formula & symmetry & case & method & remark & transverse orbital magnetoresistance Δρ/ρ (averaged over three axes, with field times mean free path at 100 T nm) [%] & transverse orbital magnetoresistance Δρ/ρ (averaged over three axes, with field times mean free path at 1000 T nm) [%] & longitudinal orbital magnetoresistance Δρ/ρ (averaged over three axes, with field times mean free path at 100 T nm) [%] & longitudinal orbital magnetoresistance Δρ/ρ (averaged over three axes, with field times mean free path at 1000 T nm) [%] \\
\hline
Pd$_{5}$CdAs & P4/mmm, #123 & structure optimized with r2SCAN & HSE06 + Boltzmann transport with a constant mean free path & not checked against measurements & 1.4 & 38 & 0.48 & 9.9 \\
Zr$_{5}$Pb$_{3}$ & P6$_{3}$/mcm, #193 & structure optimized with r2SCAN & r2SCAN + SOC + Boltzmann transport with a constant mean free path & not checked against measurements & 2.2 & 58 & 0.97 & 20 \\
YRh$_{3}$B$_{2}$ & P6/mmm, #191 & structure optimized with r2SCAN & PBEsol + Boltzmann transport with a constant mean free path & not checked against measurements & 1.3 & 47 & 0.54 & 14 \\
CsCu$_{4}$Se$_{3}$ & P4/mmm, #123 & structure optimized with r2SCAN & r2SCAN + SOC + Boltzmann transport with a constant mean free path & not checked against measurements & 0.78 & 31 & 0.17 & 2.9 \\